| Crystal | Symmetry | Theory | Remark | Mean atomic volume [Å3/atom] |
|---|---|---|---|---|
| NbV3O10 | Pm | MACE-MPA-0 (machine-learned potential) | doubtful: it relaxed to a cell whose proportions differ from the given one's by over 8% | 16.2 |